DFT results

compound	symmetry	functional	hyperbolic bandwidth [eV]	average interband ε₂ between 800 and 2500 nm
PtAl8	I4/mmm	DFT (r2SCAN)	0.00	74